First-principles data

Crystal & Symmetry & Case & experiment & Functional & Result \\
\hline
orthorhombic LiGe2Te3 & Pnma, #62 & - & - & r²SCAN+rVV10 & density 5.52 g/cm³; energy above competing phases 45 meV/atom; cohesive energy 3.16 eV/atom; states at Fermi level 0.20 per eV per atom \\
olivine LiMgAsO4 & - & - & - & r²SCAN+rVV10 & density 3.79 g/cm³; energy above competing phases 4 meV/atom; cohesive energy 4.78 eV/atom \\
rhombohedral Sc3Zr2C2N2 & R-3m, #166 & nonmagnetic calculation & - & r²SCAN & density 4.89 g/cm³; cohesive energy 6.69 eV/atom; states at Fermi level 0.254 per eV per atom \\
RuIn32As7P24 & P1 & - & - & r²SCAN+rVV10 & density 5.07 g/cm³; energy above competing phases 69 meV/atom; cohesive energy 3.38 eV/atom \\
rhombohedral AgGeAsS & R3m, #160 & - & - & r²SCAN & density 5.16 g/cm³; energy above competing phases 44 meV/atom; cohesive energy 3.29 eV/atom; states at Fermi level 0.03 per eV per atom \\
tetragonal Li3Pu2Rh4 & I4/mmm, #139 & - & - & r²SCAN & density 10.41 g/cm³; energy above competing phases 111 meV/atom; cohesive energy 4.00 eV/atom; states at Fermi level 0.67 per eV per atom \\
shandite-type Co3Sn2S2 & - & - & density = 7.25 g/cm³ (rhombohedral, 298 K, calculated from X-ray cell) & r²SCAN & density 7.36 g/cm³; energy above competing phases 20 meV/atom; cohesive energy 4.09 eV/atom; states at Fermi level 0.25 per eV per atom \\
Sn3Sb2Te6 & R-3m & no spin & - & r²SCAN+rVV10 & density 6.35 g/cm³; cohesive energy 3.02 eV/atom; states at Fermi level 0.041 per eV per atom \\
monoclinic La24Ti11SnO60 & Pm, #6 & - & - & r²SCAN & density 5.49 g/cm³; energy above competing phases 5 meV/atom; cohesive energy 6.95 eV/atom \\
orthorhombic Hg3InI4 & Cmcm, #63 & - & - & r²SCAN+rVV10 & density 6.68 g/cm³; energy above competing phases 31 meV/atom; cohesive energy 1.66 eV/atom; states at Fermi level 0.12 per eV per atom \\
Cs2TlInI6 & Fm-3m & - & - & r²SCAN+rVV10 & density 4.82 g/cm³; energy above competing phases 37 meV/atom; cohesive energy 2.63 eV/atom \\
tetragonal Cu3InTe4 & I-42m, #121 & - & - & r²SCAN+rVV10 & density 6.27 g/cm³; energy above competing phases 6 meV/atom; cohesive energy 3.31 eV/atom; states at Fermi level 0.60 per eV per atom \\
monoclinic Ga35CrN36 & Cm, #8 & - & - & r²SCAN & density 6.07 g/cm³; energy above competing phases 24 meV/atom; cohesive energy 4.46 eV/atom \\
orthorhombic TaNb2B4 & Immm, #71 & - & - & r²SCAN & density 9.35 g/cm³; energy above competing phases 16 meV/atom; cohesive energy 7.31 eV/atom; states at Fermi level 0.27 per eV per atom \\
hexagonal BaIn & P63/mmc, #194 & - & - & r²SCAN+rVV10 & density 4.43 g/cm³; energy above competing phases 144 meV/atom; cohesive energy 2.89 eV/atom; states at Fermi level 0.34 per eV per atom \\
Ca24Mg7ZnO32 & Fmmm & - & - & r²SCAN0 & density 3.53 g/cm³; energy above competing phases 92 meV/atom \\
triclinic Ba4VN4 & P-1, #2 & - & - & r²SCAN & density 5.30 g/cm³; energy above competing phases 26 meV/atom; cohesive energy 4.58 eV/atom \\
Sc2W3Al2Si2 & Pnma & - & - & r²SCAN & density 8.53 g/cm³; cohesive energy 5.80 eV/atom; states at Fermi level 0.201 per eV per atom \\
rhombohedral Zr8C3N4 & R-3m, #166 & - & - & r²SCAN & density 6.81 g/cm³; energy above competing phases 22 meV/atom; cohesive energy 7.32 eV/atom; states at Fermi level 0.19 per eV per atom \\
Y3PtAg2 & P-3m1 & - & - & r²SCAN & density 8.25 g/cm³; energy above competing phases 14 meV/atom; cohesive energy 4.62 eV/atom; states at Fermi level 0.49 per eV per atom \\
trigonal Ge2As2Se5 & P-3m1, #164 & - & - & r²SCAN & density 5.48 g/cm³; energy above competing phases 132 meV/atom; cohesive energy 3.01 eV/atom \\
cubic Cu32B & Pm-3m, #221 & nonmagnetic calculation & - & r²SCAN & density 9.03 g/cm³; cohesive energy 3.92 eV/atom; states at Fermi level 0.288 per eV per atom \\
Ti2NiB2 & Cmmm & - & - & r²SCAN & density 5.59 g/cm³; energy above competing phases 24 meV/atom; cohesive energy 6.09 eV/atom; states at Fermi level 0.55 per eV per atom \\
Zr5Se8 & C2/m & - & - & r²SCAN & density 5.70 g/cm³; energy above competing phases 9 meV/atom; cohesive energy 5.32 eV/atom; states at Fermi level 0.38 per eV per atom \\
orthorhombic YPtAl & Pnma, #62 & - & - & r²SCAN & density 8.78 g/cm³; energy above competing phases -71 meV/atom; cohesive energy 5.71 eV/atom; states at Fermi level 0.48 per eV per atom \\
Cs2Mn3S4 & Ibam & - & density = 3.83 g/cm³ (orthorhombic, single crystal, pycnometry) & r²SCAN+U & density 3.76 g/cm³; energy above competing phases -70 meV/atom \\
hexagonal Y5In3 & P63/mcm, #193 & - & - & r²SCAN & density 5.56 g/cm³; energy above competing phases 21 meV/atom; cohesive energy 4.01 eV/atom; states at Fermi level 1.19 per eV per atom \\
monoclinic La15YCu16O48 & Cm, #8 & - & - & r²SCAN+U & density 7.12 g/cm³; energy above competing phases 23 meV/atom \\
monoclinic NaY(PO4)F & C2/m, #12 & - & - & r²SCAN & density 3.90 g/cm³; energy above competing phases 2 meV/atom; cohesive energy 5.81 eV/atom \\
rhombohedral Bi6MoO12 & R-3, #148 & - & - & r²SCAN & density 8.75 g/cm³; energy above competing phases 31 meV/atom; cohesive energy 4.29 eV/atom \\
tetragonal BaGaAlSe4 & P4/nbm, #125 & - & - & r²SCAN+rVV10 & density 4.61 g/cm³; energy above competing phases -1 meV/atom; cohesive energy 4.23 eV/atom \\
orthorhombic Au2O3 & Fdd2, #43 & - & density = 11.33 g/cm³ & r²SCAN & density 11.06 g/cm³; energy above competing phases -40 meV/atom; cohesive energy 3.17 eV/atom \\